Calculated properties

Within HSE06, Zr_Si near the o-Hf₀.₅Zr₀.₅O₂(100)/a-SiO₂ interface (z = 1.5 Å into a-SiO₂ (z = 0 at interface 1), bonding neighbors: 4 O) (remark: one site in one model; this method missed its lab check) is found to have a trap level E_t(0/-1) referenced to E_V of orthorhombic Hf₀.₅Zr₀.₅O₂ of 5.36 eV, an ε(0/-1) below the CBM of orthorhombic Hf₀.₅Zr₀.₅O₂ of 0.20 eV, a 0/-1 trap level above the valence band edge of amorphous SiO₂ of 5.89 eV and a trap depth below the conduction band of amorphous SiO₂, 0/-1 transition of 1.58 eV.
Within r2SCAN, interstitial O near the orthorhombic Hf₀.₅Zr₀.₅O₂(100)/amorphous Al₂O₃ interface (0.6 Å into the orthorhombic Hf0.5Zr0.5O2 from interface 1, bonded to 1 Al + 1 Hf + 1 O + 1 Zr at charge +2, bonded to 1 Al + 1 Hf + 1 Zr at charge -2) (remark: one site in one model; a metastable level in HSE06; the same calculation in HSE06 missed its lab check) is found to have a trap level E_t(+1/0) referenced to E_V of orthorhombic Hf₀.₅Zr₀.₅O₂ of 0.45 eV.